{"compound": "Ti3WZn2", "space_group": "P4/mmm, #123", "method": "r2SCAN", "resistivity from phonons at 300 K (in the basal plane) [μΩ cm]": 29.16, "resistivity from phonons at 300 K (along c) [μΩ cm]": 86.80, "electron-phonon coupling constant λ": 0.378, "electrons' mean free path at 300 K [nm]": 4.024}
{"compound": "AuMoTi2", "space_group": "P4/mmm, #123", "method": "r2SCAN", "resistivity from phonons at 300 K (in the basal plane) [μΩ cm]": 29.79, "resistivity from phonons at 300 K (along c) [μΩ cm]": 29.80, "electron-phonon coupling constant λ": 0.564, "electrons' mean free path at 300 K [nm]": 4.081}
{"compound": "Al2Ni4YZr", "space_group": "P-6m2, #187", "system": "in the unit cell of ScZrNi4Al2", "method": "PBEsol", "resistivity from phonons at 300 K (in the basal plane) [μΩ cm]": 18.03, "resistivity from phonons at 300 K (along c) [μΩ cm]": 30.43, "electron-phonon coupling constant λ": 0.343, "electrons' mean free path at 300 K [nm]": 5.489}
{"compound": "AlGa2Ti", "space_group": "I-4m2, #119", "system": "in the unit cell of ZrGa2Al", "method": "PBEsol", "resistivity from phonons at 300 K (in the basal plane) [μΩ cm]": 14.42, "resistivity from phonons at 300 K (along c) [μΩ cm]": 17.48, "electron-phonon coupling constant λ": 0.241, "electrons' mean free path at 300 K [nm]": 10.37}